r2SCAN meta-GGA gives a Mn_Mg center in MgZnO₂ (magnesium zinc oxide) in Pmc2₁, No. 26 (alloy with ordered site occupancies) a Mn local moment for q = +1 (PAW sphere) of 3.65 Bohr magnetons and a Mn local moment for q = 0 (PAW sphere) of 4.43 Bohr magnetons.

HSE06 on r2SCAN+rVV10 geometries predicts that an m-HfO₂ (101) slab in vacuum (P21/c, 3 cation layers) (bare surfaces) (remark: not checked against measurements; the film left that phase as it relaxed, and what it became depends on the search) has a surface excess energy per unit area relative to the parent crystal, averaged over both sides of 1.154 J/m² and an energy with respect to the bulk monoclinic (P21/c) phase of 980.2 meV per cation.

harmonic transition-state theory on RPBE//rev-vdW-DF2 gives the reaction Zr(N(CH3)2)3(Cp)* → Zr(N(CH3)2)2(Cp)* + N(CH3)2* on Si-terminated ZrSi2(021) (axes c < a < b) (remark: the reactant is unbound in this method, so this means little) a 200 °C forward rate constant, log10(k/s⁻¹) of 6.8, a 300 °C forward rate constant, log10(k/s⁻¹) of 7.8 and a 400 °C forward rate constant, log10(k/s⁻¹) of 8.4.

RPBE on r2SCAN+rVV10 geometries predicts that a shorted capacitor of wurtzite Zn0.67Mg0.33O (0001) between Al-ended IrAl(001) electrodes (8 cation planes thick, ordered alloy with zigzag chains of the rarer cation, CsCl-type IrAl strained to fit the film, single domain) (remark: not checked against measurements; the electrode is strained by up to 6.2%; an interface reacted; a band edge is near the Fermi level in r2SCAN+rVV10, so carriers may spill into the film) has an electric field in the film perpendicular to the interfaces (positive in the polarisation direction) of 3.2 MV/cm.

r2SCAN+rVV10//rev-vdW-DF2 predicts that the reaction Rh(acac)(cod)* → Rh(cod)* + acac* on Rh(211) precovered with 11.2 H per nm² (1.78 nm² cell, acac: acetylacetonate, cod: 1,5-cyclooctadiene) (remark: the same calculation in rev-vdW-DF2 missed its lab check on clean surfaces' barriers; the clean surface was searched harder than the layer; only an estimate, as no saddle converged; the slab's lower magnetic state isn't used) has a change in transition-state energy from the clean surface, with both energies relative to the gas of 1.40 eV.

HSE06 hybrid DFT gives the (S_N + Zn_Al) complex in AlN (aluminum nitride) (charge +1, spin 1/2, about Cs symmetry, nucleus: N with 4 Al at 1.89 to 1.90 Å, 2.91 Å from the atom with the most spin, mean of 2 alike) a smallest-magnitude principal value of the ¹⁴N hyperfine tensor of -0.22 MHz, a ¹⁴N A-tensor eigenvalue of intermediate magnitude of -0.26 MHz, a principal ¹⁴N hyperfine coupling constant of largest magnitude of 8.70 MHz and a core-polarization contribution to the ¹⁴N isotropic hyperfine coupling constant of -2.87 MHz.

LAK on r2SCAN geometries predicts that a Zn atom (bonded to 4 O; to 5 O without the defect; 3.36 Å from the defect) at an O vacancy (charge +2; the missing O was bonded to 2 In and 1 Zn; nearest metals In at 2.1 Å, Zn at 2.2 Å, In at 2.3 Å, Zn at 2.6 Å and Zn at 3.2 Å) in amorphous indium-zinc oxide (1:2 In:Zn) (remark: such values missed their lab check; a learned potential made the glass; the sign means little, as η is near 1) has a ⁶⁷Zn quadrupole coupling C_Q (eQV_zz/h) of 16.8 MHz.

r2SCAN meta-GGA gives a Ti atom (bonded to 3 N at 2.07 to 2.13 Å and 2 O at 2.13 to 2.20 Å; 2.1 Å from the defect's centre; in the electrode's outer plane that the polarization points towards) at an O vacancy (1.5 Å outside the electrode's outer plane that the polarization points towards) in a stack of TiN(111)/o-Hf₀.₅Zr₀.₅O₂/TiN(111) heterostructure with extra O at an areal density of 5.6 nm⁻² (remark: one small model of the interface; the oxide has a head-to-head domain wall; includes a wider rearrangement of the stack; atoms move off their sites) a Bader charge on Ti in the ground state of 1.46 e.

rev-vdW-DF2//r2SCAN+rVV10 predicts that the reaction Zr(hfac)4* → Zr vacancy + Zr(hfac)4(g) at a top Zr atom (originally bonded to 6 F; already out on the surface, 6.4 Å from its lattice site) on m-ZrO₂(1̄11) fluorinated to 18.0 F per nm² (on a reconstructed surface, cell area 1.33 nm²) (remark: not checked against measurements; crowded by its periodic images; the last uptake includes an O atom's return to its site; the surface has many rebuilt forms, and lower ones may exist; the surface is metastable, as it has a lower form) has an energy cost of releasing the etch product from the surface into the gas phase of 1.77 eV.

r2SCAN molecular dynamics gives the recoil ejection of Zn from the surface of rearranged form of amorphous InGaZnO4 with OH (kick along the outward normal to the Zn atom, which has 4 Zn-O bonds to the surface and lies 1.66 Å below the highest atom, 1.16 nm² cell at 0 K, one trajectory after a recoil of 14.99 eV) (remark: a learned potential made the glass) a ΔE_pot at 8.13 fs of 0.88 eV, a ΔE_pot at 16.71 fs of 2.02 eV, a ΔE_pot at 24.19 fs of 3.10 eV, a ΔE_pot at 33.19 fs of 4.62 eV, a ΔE_pot at 43.69 fs of 6.25 eV and a ΔE_pot at 55.69 fs of 7.48 eV.

DFT (PBEsol) gives the band of the Si-H stretch of SiH bonded to Ge and two Si (one mode per cell) at the reacting site after the step AsH3(g) → AsH2* + H* (at two bonded surface atoms (bare Ge and bare Ge)) on otherwise H-covered Si(110) (1.3 nm² cell) (remark: the product may have lower forms) an average interatomic distance in the bonds that stretch of 1.509 Å.

rev-vdW-DF2 gives an ordered monolayer of the silanetriol C11H26O3Si (O-H* + R-Si(OH)3 → O-Si(OH)2R* + H2O, R = undecyl) on fully OH-capped 4H-SiC(0001) surface, one OH per topmost Si (4.07 molecules/nm², 1 per cell) (remark: this kind of calculation missed its lab check; on the hexagonally stacked one of this polytype's two terraces; the silanes aren't cross-linked) a film thickness from the topmost atom of the uncoated substrate to the topmost atom of the monolayer, ignoring hydrogen of 12.1 Å.

one-shot HSE06 on r2SCAN+rVV10 orbitals and geometries predicts that a free-standing (101̄0) La₂O₃ slab (hexagonal, P-3m1) comprising 4 cation layers (Miller indices referred to a 3.9 × 3.9 × 6.1 Å cell, 2×1 surface cell, 2 HF adsorbed per 48 Å² cell on each surface) (remark: not checked against measurements) has a specific surface energy (mean of both faces, relative to the crystal and free HF at 0 K) of -0.6 J/m² and a ΔE with bulk hexagonal (P-3m1) and free HF at 0 K as references of -222.4 meV per cation.

rev-vdW-DF2 predicts that CHCHC adsorbed on Al/Cu-terminated η2-CuAl(001) (axes b < c < a) (remark: this method missed its lab check) has an energy of formation from CH₄(g) and H₂(g) of 4.45 eV.

r2SCAN meta-GGA gives polar orthorhombic (Pca21) HfO₂ with Y on 6.25% of the cation sites and W on 3.12% of the cation sites (relaxed lattice parameters and positions (zero stress), one Hf₂₉Y₂WO₆₄ SQS, no configurational averaging) (remark: not checked against measurements) a theoretical band gap (counting any defect levels) of 2.9 eV.

optB86b-vdW on r2SCAN geometries predicts that dissolved Be in Ta in Im-3m (remark: the same calculation in r2SCAN missed its lab check on differences between solutes) has an equilibrium activation energy for diffusion by the vacancy mechanism, relative to its most stable site of 3.61 eV.

ωB97X-D3(BJ) gives a reaction intermediate of WO₂Cl₂ + BBr₃ → WO₂BrCl + BBr₂Cl (ligand exchange, gas phase) (singlet, whose only reacting bonds are the old W-Cl and the new W-Br, off the path) a separation of the boron and chlorine atoms between which the reaction forms a bond of 3.41 Å and a B–Cl Mayer BO (bond made in the reaction) of 0.00.

r2SCAN meta-GGA gives vacancy-mediated migration of Ca in TaSi₂ (tantalum disilicide) in P6₂22, No. 180 (on the Si sublattice, in a pair with one Si vacancy) (remark: not checked against measurements; activation energies built on it missed their lab check) a migration barrier Em (∥ [001]) of 2.08 eV, an Em (3D), upper bound of 2.40 eV and an energy of the highest solute–vacancy exchange transition state above the lowest-energy solute–vacancy pair of 1.90 eV.

LDA on r2SCAN+rVV10 geometries gives a wurtzite-type Al₀.₆₇Sc₀.₃₃N(0001) capacitor with Ti-terminated TiN(111) electrodes at zero bias (8 cation planes thick, ordered alloy with zigzag chains of the rarer cation, rock-salt TiN strained to fit the film, single domain, with Al in place of the metal of the electrode's first plane at its top interface) (remark: not checked against measurements; the electrode is strained by up to 5.6%; an interface reacted) a ΦBn(P↑) − ΦBn(P↓), averaged over both interfaces of 0.01 eV and a Eup − E_down per unit area of -1.32 J/m².

DFT (PBEsol) gives the band of the symmetric Si-C stretch of CH3 bonded to Si (one mode per cell) at the reacting site after the step O-H* + SiMe3(NMe2) → O-SiMe3* + HNMe2 on hydroxylated bixbyite Y2O3(111), with 3.1 bridging OH per nm² (1.9 nm² cell) (remark: such values missed their lab check in r2SCAN+rVV10; the product may have lower forms) an ω_harm of 595 cm^-1.

HSE06 on r2SCAN geometries gives an In atom (bonded to 5 O at 2.01 to 2.43 Å) in a-InGaZnO (In:Ga:Zn = 2:3:1) (pristine structure from quench run 6) (remark: such values missed their lab check, which had only other elements; a learned potential made the glass; the sign means little, as η is near 1) a C_Q (e²qQ/h) of ¹¹⁵In of -440 MHz.

HSE06-D3//r2SCAN+rVV10 predicts that NH₂ on α-quartz SiO₂(0001) with 9.7 F per nm² (intact molecule, surface coverage 0.70 nm^-2) (remark: not checked against measurements) has an adsorption energy (negative if bound) of -0.37 eV.

HSE06 hybrid DFT gives Tiᵢ diffusion in GaP (gallium phosphide) (path: the lowest for long-range travel, charge +1) (remark: a doubtful electronic state; not checked against measurements) an activation energy for migration of 1.78 eV, an activation volume for migration (positive when the barrier increases with pressure) of 10.0 Å³, a strain derivative of the migration barrier for biaxial strain in the (001) plane (tensile positive), minimum over orientations of -66 meV/%, a biaxial strain sensitivity of the activation energy for migration, (001) plane, tension positive, signed maximum over orientations of -56 meV/%, a smallest signed change in migration barrier per unit tensile strain over all orientations, uniaxial stress along [110] of -66 meV/% and a largest (most positive) strain coefficient of the migration energy among orientations, under uniaxial tension along [110] of 11 meV/%.

optB86b-vdW predicts that a bilayer of α-In2Se3-type Al2Se3 (fourfold side down) in AbBcA CbBaC stacking (sites lettered from the bottom, anions in capitals) (remark: not checked against measurements; rough, as the gap is nearly or fully closed) has a dipole potential step (upper vacuum relative to lower vacuum) of -3316.5 mV, an interlayer shear phonon frequency with the layers treated as rigid of 13.2 cm^-1 and an interlayer breathing mode of rigid layers of 25.9 cm^-1.